Calculated properties

wurtzite Al0.83Sc0.17N with Y on 12.5% of the cation sites, stress-free, one quasi-random Al34Sc8Y6N48 cell, single domain by HSE06 hybrid DFT (remark: not checked against measurements) => piezoelectric constant e33 2.29 C/m², piezoelectric constant e31 -0.73 C/m², piezoelectric constant e15 -0.30 C/m², piezoelectric constant e31,f of a clamped film -2.01 C/m²
wurtzite GaN with Ca on 33.3% of the cation sites and Ta on 16.7% of the cation sites, stress-free, one quasi-random Ga24Ca16Ta8N48 cell, uniform polarization reversal through the layered hexagonal structure by r2SCAN meta-GGA (remark: not checked against measurements) => switching barrier 123.4 meV per formula unit, energy of the reversed state relative to the start, with the dopants left in place -13.8 meV per formula unit, spontaneous polarization (half the charge switched along c) 108.1 μC/cm²
dissociative electron attachment to gas-phase CFCl2I yielding F⁻ and CCl2I by CCSD(T)//ωB97X-D3(BJ) (remark: not checked against measurements) => thermochemical threshold energy at 0 K 1.05 eV
the gas-phase ion-pair formation e⁻ + ReO2F → ReO2⁺ + F⁻ + e⁻ by ωB97M-V//ωB97X-D3(BJ) (remark: not checked against measurements; a ground state's spin is unsure) => thermochemical threshold energy at 0 K 12.07 eV
θ-CuAl2 (space group I4/mcm), S on Cu's site by r2SCAN meta-GGA (remark: not checked against measurements) => relaxation volume 9.6 Å³, slope of the formation energy with tensile biaxial strain in the (001) plane -52 meV/%, slope of the formation energy with tensile strain under uniaxial stress along [100] (minimum over orientations) -41 meV/%, slope of the formation energy with tensile strain under uniaxial stress along [100] (maximum over orientations) 8 meV/%
Cu(111) (clean surface), tricarbonyl(trimethylenemethane)ruthenium adsorbed on a full inhibitor layer of hexafluoroacetylacetone (enol) (bound by Hhfac → C5HO2F6* + ½ H2; 2.7 per nm²), less one molecule per cell,, 1.48 nm² supercell by transition-state theory on optB88-vdW//r2SCAN+rVV10 (remark: not checked against measurements; the inhibitors move aside, over an unknown barrier; with estimated vibrations) => Arrhenius activation energy of molecular desorption (250 °C) 0.75 eV, log10 of the rate constant of molecular desorption in s⁻¹ (150 °C) 8.6, log10 of the rate constant of molecular desorption in s⁻¹ (250 °C) 10.4, log10 of the rate constant of molecular desorption in s⁻¹ (350 °C) 11.5
a-Al2O3 functionalized with OH at 7.2 groups/nm², C atom (bonded to 2 H, C and Ru) of intact adsorbed RuCpEt(CO)2, coverage = 0.90/nm2 by r2SCAN on r2SCAN+rVV10 geometries (remark: one small patch, and a learned potential made the glass; the surface is metastable, as it has a lower form) => Bader charge of C (ground state) -0.14 e, Bader charge of C (with the core hole, counting its charge) -1.09 e, adsorbate's gain of Bader electrons with the core hole (which overstates the charge transfer) 0.07
InAs (F-43m) with Cd on 3.12% of the In sites (5.6×10²⁰ cm⁻³), periodic array of neutral dopants, at the undoped r2SCAN+rVV10 lattice, no spin-orbit coupling by r2SCAN meta-GGA (remark: not checked against measurements) => Fermi level below the valence band edge 0.175 eV, Fermi level below the conduction band edge 0.305 eV